Task: estimate the r2SCAN result for Ta₄VSi₃ (I4/mcm).
Answer: modulus of elasticity in shear 126 GPa and E 318 GPa

Task: estimate the r2SCAN result for Ta2Si3As (Pmma).
Answer: bulk elastic modulus 178 GPa

Q: What does a fit to the RPA's screening (on r2SCAN's bands) give for SrZrO₃ (SZO) (Pnma)?
A: The range-separation parameter is 1.41 Å⁻¹.

Q: What does r2SCAN give for Mo₂N₃(11-22) (P6₃/mcm)?
A: The surface energy per unit area is 1.7 J/m2.

Task: estimate the r2SCAN result for MnIrSi (Pnma).
Answer: ρ 10.71 g cm⁻³, formation energy with respect to competing phases -122 meV atom⁻¹, cohesive energy 5.72 eV/atom and total density of states (TDOS) at EF 0.05 per eV per atom

Q: What does r2SCAN give for Tl₃Ba₇F₂₃ (P-3)?
A: The ΔEf is -3.4 eV/atom.

Task: estimate the DD-RSH-CAM with spin-orbit coupling result for Pd₂S₃ (Pmmn).
Answer: calculated excess of the smallest direct bandgap over the fundamental bandgap at the DD-RSH-CAM level 0.06 eV

Q: What does r2SCAN give for Pd₂Cu₈AgAu₁₃ (Cmm2)?
A: The calculated band gap Eg is 0.0 eV.

Q: What does PBEsol give for NaLiHfZr3N6 (P3112)?
A: The average volume per atom is 12 A^3/atom.

Q: What does HSE06 give for PtIn₁₆Sn₁₅O₅₆ (R-3m)?
A: The calculated Eg (with SOC) is 1.98 eV.

Q: What does r2SCAN give for WCrSn (I4/mmm)?
A: The calculated band gap Eg is 0.0 eV.

Task: estimate the r2SCAN, against HSE06's band edges result for oxygen-site nitrogen in zircon (ZrSiO₄).
Answer: donor level below the CBM 5.08 eV, acceptor level above the VBM 2.52 eV and deepest-level depth for N 2.52 eV

Task: estimate the r2SCAN result for NaMn₄B₄ (P4₂/n).
Answer: net spin moment 1.0 μB per atom

Q: What does r2SCANh give for Lu₃TaO₇ (C222₁)?
A: The average volume per atom is 13 A^3/atom.

Q: What does r2SCAN give for CeZr2N4 (Pnma)?
A: The ρ is 6.91 g cm⁻³, the formation energy with respect to competing phases is 36 meV atom⁻¹ and the cohesive energy is 6.65 eV/atom.

Task: estimate the r2SCAN result for Sc₂Os (Pnma).
Answer: bulk elastic modulus 113 GPa